Simulation summary

We ran r²SCAN on Rb2CePd3F12 [R-3m] and found that its formation energy from the elements is -2.43 eV/atom.
We ran r²SCAN on trigonal PmNdO$_2$S [P3m1] and found that its formation energy from the elements is -3.40 eV/atom.
We ran r²SCAN on tetragonal AgPt$_4$Fe$_3$ [P4/mmm] and found that its formation energy from the elements is -0.27 eV/atom.
We ran r2SCAN+rVV10 on tetragonal InBr [I4$_1$/amd] and found that its formation energy from the elements is -0.74 eV/atom. Experiment gives InBr (Cmcm) a formation enthalpy of -175.3 kJ/mol (298.15 K).
When monoclinic RuCu$_3$Tl$_2$F$_{12}$ [C2/m] is calculated with r2SCAN+U, the formation energy from the elements is -1.96 eV/atom.
We ran r²SCAN on tetragonal NiSrGe$_3$ [I4mm] and found that its formation energy from the elements is -0.46 eV/atom.
When tetragonal GaZnSc$_2$ [P4/mmm] is calculated with r²SCAN, the formation energy from the elements is -0.55 eV/atom.
We ran r²SCAN on tetragonal VGdO$_4$ [P4/nbm] and found that its formation energy from the elements is -3.18 eV/atom.
We ran r²SCAN on Li2ZnSiO4 [P21/c] and found that its formation energy from the elements is -2.49 eV/atom.
When trigonal Bi$_2$Au$_2$CaSr [P$\bar{3}$m1] is calculated with r2SCAN+rVV10, the formation energy from the elements is -0.78 eV/atom.
When Ba6RhPd2Ag [R3] is calculated with r²SCAN, the formation energy from the elements is -0.33 eV/atom.
We ran r²SCAN on Y6Co2Ir [C2/m] and found that its formation energy from the elements is -0.25 eV/atom.